According to PBEsol, La2Br5Cl (space group Pm) (remark: doubtful) has a hole mass (harmonic mean over directions) of 0.864 m_e. At the PBE level, a neutral In-on-Sb antisite in InGaPSb (space group P3m1) (vs. pure elements, 36 atoms/cell) shows a formation energy of 0.64 eV. At the r2SCAN level, the (110) surface of CsKO (space group F-43m) (11.7 Å thick film) shows an ionization energy of 2.18 eV. According to r2SCAN, MgMn6SnGe5 (space group P-6m2) has a volume of 15.0 Å³ per atom. According to rev-vdW-DF2, a neutral N monovacancy in TiVCN (space group P4/mmm) (32-site supercell) has a density of states within about 0.4 eV of the Fermi level of 0.565 states/eV per atom. At the revTPSS level, the (001) surface of Ag4WO4 (space group I4/mmm) (9.7 Å thick film) (remark: doubtful: it includes the strain energy of another functional's geometry) shows a surface energy of 0.28 J/m². At the PBEsol level, the (010) surface of ZrTiSi4 (space group Amm2) (7.2 Å thick film) shows a work function of 4.40 eV. According to PBE, a neutral Ti monovacancy in TiWAl6 (space group P4/mmm) (32-site supercell) has a mean outward shift of the defect site's first shell of neighbours of -0.019 Å and a largest shift of a host atom of 0.122 Å. According to SevenNet-l3i5 (machine-learned potential), TiB (space group Pnma) has a formation energy of -0.87 eV per atom. Experiment gives TiB (Pnma) a formation enthalpy of -160 kJ/mol (298 K). According to PBE, the (001) surface of C49-TiSi2 (5.3 Å thick film) has a surface energy of 1.76 J/m². At the PBE+D3(BJ) level, Bi replacing Te (site 1 of 2) in Pt3Se4Te2 (space group P3m1) (substitution level 1/8) shows a substitution energy of 0.12 eV. According to PBE, MgCdS2 (space group P3m1) has a computed band gap of 1.92 eV. According to PW91, the (100) surface of RbAuS (space group Cmcm) (9.9 Å thick film) has an electron affinity of 2.25 eV. At the PBEsol level, the (110) surface of CoAgAl2 (space group P4/mmm) (6.1 Å thick film) shows a work function of 4.78 eV. According to PBEsol, Si replacing N (site 2 of 7) in Y2Sc3Al2N7 (space group R3m) (dopant: Si, 4.76%) has a lattice constant a of 3.199 Å, a lattice constant c of 54.96 Å, a mean distance from the doped site to its 6 nearest neighbours of 2.476 Å and a change in volume per atom of 3.135 %. According to PET-OMat-S (machine-learned potential), As replacing Si (site 1 of 6) in BaLaAuSi3 (space group Amm2) (substitution level 1/12) has a substitution energy of -0.64 eV. At the r²SCAN+D3(BJ) level, WSeTe (space group P63mc) shows an electron effective mass of 0.47 electron masses. At the LDA level, rutile VO2 (space group P42/mnm) shows a lattice constant a of 4.534 Å, a lattice constant c of 2.723 Å, a density of 4.921 g/cm³, a mean distance to the nearest neighbour of 1.884 Å and a shortest distance between two atoms of 1.884 Å. Measurements on VO2 (P42/mnm) find a = 4.55 Å (C4 (rutile) type) and a density of 4.65 g/cm³ (C4 (rutile type)). At the PBE level, a neutral Al monovacancy (site 1 of 4) in ZnAl6SiN8 (space group Pm) (32-site supercell) shows a computed widest gap near the Fermi level of 2.789 eV and a computed gap between filled and empty levels of 0.122 eV. According to LDA, B6N3As2P (space group P31m) has a volume of 9.2 Å³ per atom. According to SevenNet-l3i5 (machine-learned potential), Cu replacing Ir in IrCo3GeSi3 (space group R3) (substitution level 1/4) has a substitution energy of 1.33 eV. At the PBEsol level, a neutral As monovacancy (site 3 of 7) in InGaAl5As7 (space group P1) (28-site supercell) (remark: doubtful) shows a net spin moment of the cell of 0.000 μB and a largest spin moment on one atom of 0.000 μB. At the rev-vdW-DF2 level, the (11-20) surface of TaNbN (space group P3m1) (7.7 Å film) shows a density of states within about 0.2 eV of the Fermi level of 0.617 states/eV per atom. At the PBEsol level, Na2Sb2TeSe3 (space group Pm) shows a shear modulus (Hill average) of 21.26 GPa, a Young's modulus (Hill average) of 53.48 GPa, a highest zone-centre vibration of the computed cell of 187.1 cm⁻¹, an energy of mixing from NaSbTe2 and NaSbSe2 in the R-3m structure of 9.448 meV/atom, a Poisson's ratio (Hill average) of 0.258 and a longitudinal speed of sound in a polycrystal of 3.579 km/s. At the LDA level, a slab model of the (11-20) surface of GeTe (roughly 8 Å in thickness, outermost Ge sites occupied by Pb) shows an ionization energy of 4.53 eV. At the PBE level, SrZnAlSi2 (space group P3m1) shows a formation energy of -0.19 eV per atom. At the PBE level, zincite (ZnO) shows a formation energy of -1.44 eV per atom. As measured, it has a formation enthalpy of -348.28 kJ/mol (298.15 K). At the LDA level, a neutral Mo-on-W antisite in WMo (space group P4/mmm) ((001) biaxial strain ε = +0.75%, 32-atom cell, W-rich limit) (remark: doubtful: it includes the strain energy of another functional's geometry) shows a formation energy of -0.02 eV. At the revPBE level, Cu replacing Hf in monoclinic HfO2 (substitution level 1/8) shows a computed widest gap near the Fermi level of 3.728 eV and a computed gap between filled and empty levels of 0.045 eV. When undoped HfO2 (monoclinic, P21/c) is measured, the band gap is 5.8 eV. At the r2SCAN level, MgZnBiSbN4 (space group I-4m2) (remark: doubtful: it includes the strain energy of another functional's geometry) shows an energy of mixing from Mg2BiSbN4 and Zn2BiSbN4 in the I-4m2 structure of -5.097 meV/atom. According to AM05, Bi substituting for Ta in Ba2TaSnO6 (space group P4/mmm) (1 in 4) has a density of states within about 0.4 eV of the Fermi level of 0.054 states/eV per atom. At the PBEsol level, the (11-20) surface of LaYO3 (space group P-3m1) (7.6 Å film) shows a surface energy of 1.18 J/m².